Computed values

clean Rh(111) surface, surface Rh atom (bonded to 9 Rh, and to O of the adsorbate; 0.1 Å above the adsorbate-free surface's top heavy atom) beside intact adsorbed iPrOH, 1.01 nm⁻² coverage
functional: PBEsol ΔSCF on r²SCAN+rVV10 geometries
core-level Rh 3d5/2 binding energy (from the Fermi level, calibrated to one measured line): 307.02 eV
core-level Rh 3d5/2 binding-energy shift (relative to the substrate's own line): -0.20 eV